Calculations on a neutral Zr-on-In antisite in Y3In3ZrTe8 (R-3m) (30-atom cell) with HISS yield a calculated electronic gap between occupied and empty levels of 0.000 eV, a cell spin magnetic moment of 3 μ_B and a maximum site-projected spin moment of 1.427 μ_B.
Calculations on a neutral Mo-on-Te antisite (site 3 of 3) in Mo2STe3 (P-6m2) (36-atom cell) with DFT-HSE06 (remark: doubtful: the moment doesn't fit the electron count, so bands are partly filled on this k-mesh) yield a calculated electronic gap between occupied and empty levels of 0.000 eV, a cell spin magnetic moment of 1 μ_B and a maximum site-projected spin moment of 0.275 μ_B.